DFT results

crystal	symmetry	case	functional	remark	²⁹Si Fermi contact term [MHz]	A_dip(²⁹Si) (A∥ = A_iso + 2A_dip) [MHz]
silicon	-	complex formed by germanium at a substitutional site and an interstitial carbon atom (Ge(Si)–C(i)), charge -1, spin 1/2, about Cs symmetry, nucleus: Si with 4 Si at 2.37 to 2.44 Å, 3.37 Å from the atom with the most spin	PBEsol on HSE06 geometries	the isotropic part lacks core polarization	-46.4	1.05
alpha-quartz silica	P3_221	complex formed by a carbon atom occupying a silicon lattice site and an interstitial copper atom (C(Si)–Cu(i)), charge 0, spin 1/2, about C2 symmetry, nucleus: Si with 4 O at 1.58 to 1.63 Å, 3.09 Å from the atom with the most spin, mean of 2 alike	hybrid DFT (HSE06)	the isotropic part lacks core polarization	0.41	-0.85
4H-silicon carbide	P6_3mc	complex formed by a boron atom occupying a carbon lattice site and an interstitial hydrogen atom (B(C)–H(i)), 4H polytype, charge -1, spin 1/2, on the quasi-cubic site of C, about Cs symmetry, nucleus: Si with 3 C at 1.89 to 1.91 Å and 1 B at 1.93 Å, 2.9 Å from the atom with the most spin, mean of 2 alike	DD-PBE0 on HSE06 geometries	this charge is never the stable one; the isotropic part lacks core polarization	-14.6	-4.19
beta-Si3N4	P63/m	Cr on Si's site, charge -2, spin 2, about Cs symmetry, nucleus: Si with 4 N at 1.64 to 1.76 Å, 3.08 Å from the atom with the most spin, mean of 2 alike	DD-PBE0 on HSE06 geometries	the isotropic part lacks core polarization	-7.33	-0.51